Computed values

With r2SCAN+rVV10 with HSE06 band edges, we obtain for a zirconium dopant on an arsenic site in α-arsenic(III) telluride (4i Wyckoff site, 6 Te neighbours, mean distance 2.87 Å, chemical potentials set to the elemental phases) (remark: not checked against measurements) a midgap formation energy of -2.68 eV and an equilibrium charge state for a mid-gap Fermi level of 1 e.

Calculations on the fifth intermediate in the aqueous cleavage of the Si-N bond of Si(NH2)2-NH in the ring Si(NH2)2NH(SiH2NH)2 (a cluster model of silicon nitride) by acid hydrolysis with H3O⁺ (3 further explicit waters, etchant at 1 mol/L, associative path; at this point: adduct) with B3LYP-D4/C-PCM yield a d(Si–N) for the bond to the leaving group of 1.880 Å, a d(Si–O) of the new bond of 1.583 Å and an angle between the newly formed bond and the leaving-group bond of 120 deg.

With r2SCAN ΔSCF on r2SCAN+rVV10 geometries, we obtain for a Zr atom (in Cl3Zr; bonded to 3 Cl, and to 3 F of the surface) of reacted ZrCl4 (split into Cl3FZr (with F from the slab, on F) and Cl (on Si)) on fluorine-passivated Si(100)-2×1 surface with a single F on every dimer atom (adsorbed at a surface density of 0.85 × 10¹⁴ per cm²) (remark: its lab check passed, but had no case like this; its calibration, in a metal, may not carry over; other products may be lower; less sure, as electrons probably drifted into a level that the hole pulls down; less sure for a transition metal in a compound) a Zr 3d5/2 core-level binding energy (CLBE, from the surface's pre-adsorption vacuum level, aligned to one measured peak) of 188.46 eV.

With r2SCAN-D4//PBE0-D3(BJ), we obtain for the gas-phase reaction Ga(tBu)3 → GaH(tBu)2 + Me2C=CH2 (remark: not checked against measurements) a reaction enthalpy at 298 K of 72.0 kJ mol⁻¹.

With transition-state theory on CCSD(T)//PBE0-D3(BJ), we obtain for the gas-phase reaction SnMe3(OiPr) → SnHMe3 + Me2CO (remark: not checked against measurements) a log10(k∞/s⁻¹) at 200 °C of -9.7, a log10(k∞/s⁻¹) at 300 °C of -5.7 and a log10(k∞/s⁻¹) at 400 °C of -2.9.

Calculations on the RhCl3* + Si* → RhCl2* + SiCl* step on the (111) surface of Rh with RPBE//rev-vdW-DF2 (remark: the barrier may be too low, as DFT didn't follow the whole path; the top lies below the separated reactants or products) yield a transition-state energy relative to the separately adsorbed reactants of -0.10 eV.

With TASK on r2SCAN+rVV10 geometries, we obtain for hexagonal 2H-MoTe2 (P63/mmc) with Mo sites 4.17% occupied by Re (5.4×10²⁰ dopants/cm³) (bulk layered crystal, periodic array of neutral dopants, at the undoped r2SCAN+rVV10 lattice, site symmetry mm2, no spin-orbit coupling) (remark: not checked against measurements) a calculated band gap E_g of the undoped host of 1.085 eV.

With transition-state theory on rev-vdW-DF2//r2SCAN+rVV10, we obtain for the reaction BuCN → C5H8N* + H* (by C-H scission; BuCN = pentanenitrile) on bare (111) face of copper (0.88 nm² supercell, gas pressure 10 Pa) (remark: this method missed its lab check on sticking probabilities; assumes that the H is carried off) a log10(r_net / s⁻¹) per site at 150 °C, competing reactions neglected of -4.7, a log10(r_net / s⁻¹) per site at 250 °C, competing reactions neglected of -3.8, a log10(r_net / s⁻¹) per site at 350 °C, competing reactions neglected of -3.1 and a log10(r_net / s⁻¹) per site at 450 °C, competing reactions neglected of -2.6.

Calculations on the third transition state in the aqueous cleavage of the In-O bond of [In(OH)3-OSi(OH)3]⁻ (a cluster model of a silicate of In) by HF with H3O⁺ (3 further explicit waters, etchant at 1 mol/L, its parts already together, a path on which the metal first binds the new group; at this point: In-O breaks) with ωB97M-V/SMD//B3LYP-D4 yield an In-O Wiberg bond order (bond to the leaving group) of 0.05, a q_IAO(central In) of 1.63 e and an IAO atomic charge on the departing O atom of -0.90 e.

Calculations on a hydrogen interstitial defect in cubic yttrium(III) oxide (in the q = +1 charge state) with DFT-r2SCAN yield a net Bader charge of one oxygen atom located 1.0 Å from the centre of the defect of -1.45 e, a net Bader charge of one oxygen atom located 1.9 Å from the centre of the defect of -1.47 e, a net Bader charge of one yttrium atom located 2.3 Å from the centre of the defect of 2.18 e, an average Bader charge of 2 Y atoms 2.7 Å from the defect center of 2.21 e, an average Bader charge of 2 O atoms 2.8 Å from the defect center of -1.46 e and a net Bader charge of one oxygen atom located 3.0 Å from the centre of the defect of -1.47 e.

Calculations on the reaction HfI3* + F* + HI(g) → HfI4* + HF(g) at a top Hf atom (originally bonded to 5 F and 1 O) on a-HfO2 surface, F surface density 6.7 nm⁻² (1.19 nm² slab cell) with r2SCAN+rVV10 (remark: not checked against measurements; a state may be metastable; one patch of a glass that a learned potential made; the surface is metastable, as it has a lower form) yield a ΔE_uptake of the ligand of 0.33 eV.

Calculations on the reaction O-Hf(NEtMe)3* + NH2 → O-Hf(NEtMe)2(NMeCHMe)* + NH3 (hydrogen abstraction by a radical; following O-H* + Hf(NEtMe)4 → O-Hf(NEtMe)3* + HNEtMe; the grafted Hf is bonded to one O and one OH of the surface) on α-cristobalite SiO2(101) with 4.9 single Si-OH groups per nm² (in-plane supercell area 1.63 nm²) with ωB97M-V//r2SCAN+rVV10 (remark: not checked against measurements) yield an energy of adsorption before reaction, with negative values for bound states of 0.01 eV, an E_rxn (separated products vs. separated reactants) of -0.83 eV, a reaction energy from separated reactants to adsorbed products, before desorption of -0.96 eV and a product desorption energy of 0.13 eV.

Calculations on an isolated Co adatom on Co(0001) with 0.25 ML of Au substituted into the surface layer with RPBE (remark: the added element's arrangement is assumed) yield a nearest Co neighbor distance at the minimum-energy binding site of 2.31 Å, a vertical distance above the outermost atom of the clean surface, at the minimum-energy site of 1.20 Å, a Bader charge in the ground-state adsorption site of 0.18 e and a size of the adatom's Hirshfeld spin moment at its lowest-energy binding site of 2.16 μ_B.

Calculations on the gas-phase reaction CH3N(CH3)CH2CH2NCH2 → HN(CH3)2 + CH2CHNCH2 with CCSD(T)//PBE0-D3(BJ) (remark: not checked against measurements) yield a reaction enthalpy at 298 K of 63.1 kJ mol⁻¹.

Calculations on SiHF3 adspecies on the Si termination of TaSi2(10-12) with optB88-vdW//rev-vdW-DF2 (remark: the same calculation in rev-vdW-DF2 missed its lab check on binding energies; some starts fell apart, so it may be short-lived) yield an adsorption free energy in the harmonic approximation at 200 °C and 10 Pa of 0.79 eV, an adsorption free energy in the harmonic approximation at 300 °C and 10 Pa of 1.00 eV and an adsorption free energy in the harmonic approximation at 400 °C and 10 Pa of 1.21 eV.

With ωB97M-V//ωB97X-D3(BJ), we obtain for gaseous Rh(MeCp)(C2H4)2 (name: bis(ethylene)(methylcyclopentadienyl)rhodium) (remark: not checked against measurements; the ion is at best metastable) an EA_ad of -0.16 eV and a negative-ion vertical detachment energy of 0.51 eV.

With HSE06 (relaxed in HSE06), we obtain for interstitial H in amorphous In-Ga-Zn oxide (In:Ga:Zn = 2:1:2) (161-atom sample no. 5) (remark: a learned potential made the glass; the activation energy is too high, to judge by measurements) a migration energy for long-range transport measured from the global-minimum site, charge state +1 of 1.44 eV.

With PBE0-D3(BJ), we obtain for gaseous ZnCpCl a Zn-C bond length (central atom to ligand) of 2.220 Å, a Zn-Cl bond length (central atom to ligand) of 2.098 Å, a partial charge on the central Zn from IAO population analysis of 1.50 e and a QTAIM charge on the central Zn of 1.07 e.

With ωB97M-V//ωB97X-D3(BJ), we obtain for dissociative electron attachment to gas-phase Ni(CO)(PF3) producing Ni(PF3)⁻ and CO (remark: not checked against measurements) a thermodynamic threshold energy at 0 K of 1.02 eV.

With r2SCAN ΔSCF on HSE06 geometries, we obtain for an O atom (bonded to 1 H at 0.96 Å, 1 Si at 1.71 Å and 1 Hf at 2.24 Å; bonded to the added H; 1.8 Å into the amorphous SiO2 from the interface) at interstitial H (charge +1; 2.3 Å into the amorphous SiO2 from the interface) in a stack of a-HfO2-coated a-SiO2 (remark: atoms' shifts narrowly missed their lab check; one small model of the interface; includes a wider rearrangement of the stack; atoms move off their sites; includes this model's interface dipole) an O 1s core-level shift with respect to the mean binding energy in the interior of a-HfO2 without the defect of 3.60 eV.

With DFT-HSE06, we obtain for a germanium dopant on a nitrogen site in beta-silicon nitride (space group P63/m, no. 176) (charge 0, spin 1/2, on the N site with 3 Si at a mean 1.73 Å, about C3h symmetry, nucleus: N with 3 Si at 1.76 Å, 2.84 Å from the atom with the most spin, mean of 2 alike) (remark: this charge is never the stable one) a p-projected spin magnetization within the atom's PAW sphere of 0.058 electrons.

Calculations on an O atom (of a hydroxyl; neighbours Zn at 2.05 Å (which has 4 O), Zn at 2.09 Å (5 O), In at 2.28 Å (6 O); H at 0.971 Å; 0.97 Å from the defect) at interstitial H (charge +1; as a hydroxyl; nearest metals Zn at 2.3 Å, Zn at 2.3 Å, Zn at 2.5 Å, In at 2.6 Å and Ga at 2.9 Å) in amorphous InGaZnO4 (a-InGaZnO4) (1 eV broadening, energies calibrated against the measured ZnO peak) with LAK with a full core hole on r2SCAN geometries (remark: such values missed their lab check; a learned potential made the glass) yield a X-ray absorption onset E_onset at the O K edge (0.25 Mb criterion) of 533.71 eV, a normalized first moment of the O K-edge XAS spectrum over 528–548 eV of 539.04 eV, an E_peak (O K-edge XAS, peak 1 of 2) of 536.1 eV and an energy of the 2nd of 2 maxima in the oxygen K-edge X-ray absorption spectrum of 543.8 eV.

With DFT-r2SCAN, we obtain for an arsenic interstitial defect in orthorhombic ordered Hf0.5Zr0.5O2 (space group Cmmm, no. 65) (remark: the guest may have taken a host atom's site) a Q_Bader(As), q = +3 of 1.84 e.

With DFT-PBEsol, we obtain for a supported Bi_4 cluster on a graphene sheet (unreacted on the surface) (remark: the same calculation in r2SCAN+rVV10 missed its lab check) an energy of the heaped or upright form less the flat-lying form of -1.87 eV.

With CCSD(T)//ωB97X-D3(BJ), we obtain for the gas-phase ion-pair formation e⁻ + GaMe2(iPr) → GaMe2⁺ + iPr⁻ + e⁻ (remark: not checked against measurements) a thermodynamic threshold energy at 0 K of 9.10 eV.

Calculations on a Si dangling bond (backed by three O) (charge 0; spin moment 1 μB; 3.5 Å into the amorphous SiO2 from the interface; nearest its centre are Si at 0.0 Å, O at 1.6 Å and O at 1.6 Å) in a stack of Si(110)–SiO2 interface model 2 with PBEsol on HSE06 geometries (remark: atoms' shifts narrowly missed their lab check; one small model of the interface) yield a defect-induced initial-state O 1s core-level shift for one atom 3.4 Å from the defect center of 0.01 eV, a defect-induced initial-state O 1s core-level shift for one atom 3.5 Å from the defect center of -0.01 eV, a change in O 1s binding energy on introducing the defect (initial-state model, 2-atom average at 3.6 Å from the defect centre) of 0.01 eV, a change in O 1s binding energy on introducing the defect (initial-state model, 2-atom average at 3.7 Å from the defect centre) of 0.01 eV, a defect-induced initial-state O 1s core-level shift for one atom 3.8 Å from the defect center of 0.01 eV and a defect-induced initial-state O 1s core-level shift for one atom 3.9 Å from the defect center of 0.00 eV.

With HSE06 on r2SCAN geometries, we obtain for an O atom (bonded to 3 In and 1 Zn; 3.14 Å from the defect) at interstitial H (charge -1; as a hydroxyl; nearest metals In at 2.6 Å, In at 2.6 Å, Zn at 2.7 Å, In at 2.7 Å and Zn at 2.7 Å) in amorphous In-Zn-O with In:Zn = 1:1 (remark: such values missed their lab check; a learned potential made the glass; the structure isn't a minimum in HSE06; it may ionize in a larger cell; metals trap two of the electrons, and in HSE06 such forms are almost never as stable as charge +1; includes a lasting rearrangement of the glass) a ¹⁷O quadrupolar coupling constant C_Q of 2.24 MHz.

With ωB97M-V/SMD//B3LYP-D4 with 12 explicit outer waters and a learned potential's vibrations, we obtain for the aqueous conversion of [Pb(SO4)(H2O)3] (pyramidal, with the ion at the apex, singlet, ligand bound by 1 sulfuryl O) to [Pb(SO4)(H2O)4] (square pyramidal, singlet, ligand bound by 1 sulfuryl O) (balanced by liquid water; ligand, in any protonation state: sulfate) (remark: not checked against measurements; unsure by about 10 kJ/mol) a standard ΔG at 25 °C of 0.0 kJ mol⁻¹.

With r2SCAN+rVV10, we obtain for a free-standing α-Al2O3(10-10) slab (corundum, R-3c) with 12 cation layers (reference cell for hkl: 4.8 × 4.8 × 13.0 Å, adsorbate loading per face: 3 H2O per 62 Å²) (remark: not checked against measurements) an effective coordination number in cation layer 1 from the surface, averaged over both faces of 4.9, an effective coordination number in cation layer 2 from the surface, averaged over both faces of 5.5, an effective coordination number in cation layer 3 from the surface, averaged over both faces of 5.7, an effective coordination number in cation layer 4 from the surface, averaged over both faces of 5.8, an effective coordination number in cation layer 5 from the surface, averaged over both faces of 5.8 and an effective coordination number in cation layer 6 from the surface, averaged over both faces of 5.8.

With r2SCAN+rVV10, we obtain for the reaction BH3 → BH2* + H* (dissociative adsorption) on W(110) surface, no adsorbates or surface termination groups (in-plane supercell area 1.13 nm²) (remark: not checked against measurements) an energy of adsorption before reaction, with negative values for bound states of -3.45 eV, an energy of reaction, from isolated reactants to product of -3.54 eV and an energy change from the separated reactants to the product, at the best site located of -3.85 eV.

Experiment gives TiFe (Pm-3m) a = 2.976 Å (superlattice lines not definitely detectable, X-ray diffraction). Calculations on B2 TiFe with DFT-PBEsol yield a cell parameter a of 2.916 Å.

With ωB97M-V//ωB97X-D3(BJ), we obtain for the gas-phase ion-pair formation e⁻ + InH2(NHtBu) → InH2⁻ + NHtBu⁺ (rearranged) + e⁻ (remark: not checked against measurements) a thermodynamic threshold energy at 0 K of 6.59 eV.